ruthenium at the Σ5 [001](210) symmetrical tilt grain boundary in fcc rhodium (solute in place of Rh, solute density per area 1.24 nm⁻²) was studied in r2SCAN, where its min. Ru-Rh interatomic distance, d$_{min}$ equals 2.34 angstrom, its net Bader charge of the Ru solute atom equals 0.25 e and its Δδ$_n$ (normal expansion, relative to clean GB) equals -0.01 angstrom.